DFT results

Crystal  Symmetry  Case  Method  Result
ordered Mg0.5Cd0.5S  #160  -0.5% uniaxial strain parallel to [0001]  evGW0@r²SCAN  computed lowest direct bandgap 3.492 eV
AgC2N3  #62  -3% uniaxial strain parallel to [001]  B1WC  computed lowest direct bandgap 5.099 eV
LiLu2O3H  #71  -  HSE  computed lowest direct bandgap 4.804 eV; harmonic average of the effective mass of holes over crystal directions 0.748 m_e
MgHfN2  #166  under 7.5 GPa pressure  GLLB-SC  computed lowest direct bandgap 3.732 eV